Computed values

* Ti2RuNiGe2 (Pmn21), (100) surface, 3.8 Å film: DFT (r2SCAN) average nearest-neighbor distance ⟨dNN⟩ 2.370 Å, film thickness measured between the outermost atomic centers 2.784 Å, minimum interatomic distance 2.326 Å
* AgCu8 (10-11) surface (R-3), film thickness 11.3 Å: DFT (r2SCAN) average nearest-neighbor distance ⟨dNN⟩ 2.481 Å, film thickness measured between the outermost atomic centers 10.56 Å, minimum interatomic distance 2.391 Å
* NaSmSe2 (11-20) surface (R-3m), film thickness 6.3 Å: DFT (PBEsol) average nearest-neighbor distance ⟨dNN⟩ 2.848 Å, film thickness measured between the outermost atomic centers 4.221 Å, minimum interatomic distance 2.819 Å
* Au2Ag7 (P-62m), (10-10) surface, 20.6 Å film: DFT (r2SCAN) average nearest-neighbor distance ⟨dNN⟩ 2.802 Å, film thickness measured between the outermost atomic centers 18.61 Å, minimum interatomic distance 2.759 Å
* Mn2Fe2Co (Fmmm), (010) surface, 3.9 Å film: DFT (PBEsol) average nearest-neighbor distance ⟨dNN⟩ 2.271 Å, film thickness measured between the outermost atomic centers 2.018 Å, minimum interatomic distance 2.079 Å
* Nb2RhAl3 (P63/mmc), (10-10) surface, 9.0 Å film: DFT (r2SCAN) average nearest-neighbor distance ⟨dNN⟩ 2.599 Å, film thickness measured between the outermost atomic centers 7.627 Å, minimum interatomic distance 2.457 Å
* InP (001) surface (P42/mnm), film thickness 6.2 Å: hybrid DFT (HSE06) average nearest-neighbor distance ⟨dNN⟩ 2.531 Å, film thickness measured between the outermost atomic centers 4.553 Å, minimum interatomic distance 2.523 Å
* Sc4AgZn (101) surface (P4/mmm), film thickness 9.4 Å: DFT (r2SCAN) average nearest-neighbor distance ⟨dNN⟩ 2.900 Å, film thickness measured between the outermost atomic centers 8.326 Å, minimum interatomic distance 2.814 Å
* LaPdGeP (100) surface (P4/nmm), film thickness 10.4 Å: DFT (r2SCAN) average nearest-neighbor distance ⟨dNN⟩ 2.496 Å, film thickness measured between the outermost atomic centers 8.852 Å, minimum interatomic distance 2.277 Å
* Cu2SiS3, thin (010)-oriented layer, about 11 Å thick, orientation given in the ordered crystal's axes, with tellurium in place of the outermost sulfur: DFT (PBEsol) average nearest-neighbor distance ⟨dNN⟩ 2.207 Å, z_max − z_min of the atomic positions 10.08 Å, separation between a replacement atom and the closest atom in the rest of the thin film 2.482 Å
* CrAg8 (001) surface (I4/mmm), film thickness 8.1 Å: DFT (r2SCAN) average nearest-neighbor distance ⟨dNN⟩ 2.860 Å, film thickness measured between the outermost atomic centers 6.118 Å, minimum interatomic distance 2.850 Å
* Cs4RuO4 (100) surface (I4/m), film thickness 17.0 Å: hybrid DFT (HSE06) (remark: not the ground state) average nearest-neighbor distance ⟨dNN⟩ 2.288 Å, film thickness measured between the outermost atomic centers 16.70 Å, minimum interatomic distance 1.851 Å
* HfTiNbSi6 (110) surface (Imm2), film thickness 6.9 Å: DFT (r2SCAN) average nearest-neighbor distance ⟨dNN⟩ 2.576 Å, film thickness measured between the outermost atomic centers 4.673 Å, minimum interatomic distance 2.473 Å
* Ba2HgSb2 (100) surface (Cmc21), film thickness 4.9 Å: hybrid DFT (HSE06) average nearest-neighbor distance ⟨dNN⟩ 3.004 Å, film thickness measured between the outermost atomic centers 7.395 Å, minimum interatomic distance 2.809 Å
* Hf2MnB2 (101) surface (P4/mbm), film thickness 8.7 Å: DFT (PBEsol) average nearest-neighbor distance ⟨dNN⟩ 2.137 Å, film thickness measured between the outermost atomic centers 8.025 Å, minimum interatomic distance 1.732 Å
* Ti4CuSi4 (C2/m), (010) surface, 7.2 Å film: DFT (r2SCAN) average nearest-neighbor distance ⟨dNN⟩ 2.415 Å, film thickness measured between the outermost atomic centers 5.660 Å, minimum interatomic distance 2.270 Å
* Nb3WMo2, thin (010)-oriented layer, film thickness ca. 8 Å, Miller indices {100} in the underlying tetragonal lattice, Re substitution at the outermost Mo positions: DFT (PBEsol) average nearest-neighbor distance ⟨dNN⟩ 2.604 Å, z_max − z_min of the atomic positions 6.391 Å, separation between a replacement atom and the closest atom in the rest of the thin film 2.545 Å
* hcp Au (11-20) surface, film thickness 8.6 Å: DFT (r2SCAN) average nearest-neighbor distance ⟨dNN⟩ 2.773 Å, film thickness measured between the outermost atomic centers 6.984 Å, minimum interatomic distance 2.741 Å
* PdNi2Ge2 (010) surface (Pm), film thickness 9.2 Å: DFT (r2SCAN) average nearest-neighbor distance ⟨dNN⟩ 2.374 Å, film thickness measured between the outermost atomic centers 7.724 Å, minimum interatomic distance 2.326 Å
* CuPt-ordered Ga2PAs (R3m), (11-20) surface, 7.8 Å film: DFT (r2SCAN) average nearest-neighbor distance ⟨dNN⟩ 2.358 Å, film thickness measured between the outermost atomic centers 6.556 Å, minimum interatomic distance 2.322 Å
* LaRhNiP2 (100) surface (P4/nmm), film thickness 10.2 Å: DFT (r2SCAN) average nearest-neighbor distance ⟨dNN⟩ 2.419 Å, film thickness measured between the outermost atomic centers 8.724 Å, minimum interatomic distance 2.165 Å
* Ga4AlN2P3 (11-20) surface (R3m), film thickness 7.2 Å: DFT (r2SCAN) average nearest-neighbor distance ⟨dNN⟩ 2.055 Å, film thickness measured between the outermost atomic centers 6.356 Å, minimum interatomic distance 1.802 Å
* Y2Sb (001) surface (Pnma), film thickness 14.4 Å: DFT (r2SCAN) average nearest-neighbor distance ⟨dNN⟩ 3.106 Å, film thickness measured between the outermost atomic centers 12.11 Å, minimum interatomic distance 3.020 Å
* Sn (110) surface (Pa-3), film thickness 8.5 Å: DFT (PBEsol) average nearest-neighbor distance ⟨dNN⟩ 3.026 Å, film thickness measured between the outermost atomic centers 7.471 Å, minimum interatomic distance 3.021 Å